r²SCAN run on ScFe4B4 (space group No. 86) finished: theoretical density = 5.72 g cm⁻³
r²SCAN run on Ag2TiGeO5 (space group No. 36) finished: theoretical density = 6.15 g cm⁻³
r²SCAN run on La2Pd4Pt2P (space group No. 139) (remark: elastically unstable) finished: theoretical density = 11 g cm⁻³
r²SCAN run on ScAu3Al (space group No. 12) finished: theoretical density = 12.6 g cm⁻³
r²SCAN run on Pd2PtAl2 (space group Cmc21) (remark: elastically unstable) finished: theoretical density = 10.4 g cm⁻³
r²SCAN run on BaCu4Se4 (space group I4/m) finished: theoretical density = 6.02 g cm⁻³
r²SCAN+U+rVV10 run on Co(N2H5)2(SO4)2 (space group P-1) finished: theoretical density = 2.51 g cm⁻³
r²SCAN+U run on Sn2MoO6 (space group No. 136) finished: theoretical density = 6.63 g cm⁻³
r²SCAN run on CsCl-type NpAs (space group Pm-3m) (remark: elastically unstable) finished: theoretical density = 11.3 g cm⁻³
r²SCAN run on Sr2PtAlO6 (space group No. 166) finished: theoretical density = 6.70 g cm⁻³
r²SCAN+rVV10 run on Ba4AgZn (space group No. 123) finished: theoretical density = 4.69 g cm⁻³
r²SCAN run on La2MnRh3Sn4 (space group No. 115) finished: theoretical density = 8.31 g cm⁻³